Computed values

PBEsol + dilute-defect thermodynamics gives Si on W's site in WSi2 in I4/mmm (remark: not checked against measurements; may not be converged with the cell's size) an E_f^eff (300 °C, stoichiometric) of 3.83 eV, an apparent defect formation energy at 300 °C, 0.2 at.% excess Si of 0.83 eV and an apparent defect formation energy at 300 °C, 0.2 at.% excess W of 8.72 eV.